First-principles data

Task: estimate the rev-vdW-DF2//r2SCAN+rVV10 result for the reaction Sb(CH3)3(g) → Sb(CH3)2* + CH3* (dissociative adsorption) at two neighbouring rebonded atoms at a step's foot (bare Si and bare Si) on Si(001)-(2×1):H surface with SB steps of the rebonded type, bare only at the reaction site (lateral cell area of 4.73 nm²) (remark: not checked against measurements).
Answer: adsorption energy before reaction (negative if bound) -1.50 eV and reaction energy (from the separated reactants to the product) -3.05 eV

Q: What does ωB97M-V//r2SCAN+rVV10 with a CCSD(T) cluster correction give for the etch step (*NH)2(*O)SiF + CH3F(g) → (*NH)(*O)SiF2 + *NH(CH3) (CH3F breaking the Si-N back bond; NH in place of two of the site's O neighbours) on α-cristobalite SiO2(101) with 4.9 single silanols per nm² (1.63 nm² cell) (remark: not checked against measurements)?
A: The adsorption energy before reaction (negative if bound) is -0.47 eV and the reaction energy (from the separated reactants to the product) is 0.07 eV.